DFT results

the gas-phase oxidative addition Mo(C6H6)(CO)2 + CH4 → MoH(C6H6)(CH3)(CO)2; ωB97X-D3(BJ) (remark: the path may end in a higher isomer of the product); Hirshfeld charge on the Mo in the product: 0.30 e